- ordered AgIn0.5Al0.5Te2 (space group I-4): HSE06 calculated minimum direct energy gap 1.48 eV
- YCl3 (space group Cmcm): HSE06 calculated minimum direct energy gap 4.98 eV
- AcBrS (space group P6_3mc): HSE06 calculated minimum direct energy gap 4.30 eV
- AsClF5Li (space group P1): HSE06 calculated minimum direct energy gap 5.40 eV
- Br2ClCu3 (space group Imm2): HSE06 calculated minimum direct energy gap 2.29 eV
- ordered CdTe0.75S0.25 (space group Pmm2): HSE06 calculated minimum direct energy gap 1.35 eV
- YOCl (space group P4/nmm): HSE06+D3 calculated minimum direct energy gap 6.38 eV, ρ 4.79 g/cm3, energy relative to competing phases -111 meV/atom
- TiO2 (space group P4/nmm): HSE06 calculated minimum direct energy gap 3.10 eV; vs expt.: TiO2 (anatase, I41/amd): smallest direct gap = 3.5 eV